DFT results

compound  space group  case  functional  result
CuZrSiAs  P4/nmm, tetragonal  (102) surface plane  r2SCAN  work function 4.18 eV
BiLiBr4  C2/m, monoclinic  -  HSE06  calculated least direct gap 3.24 eV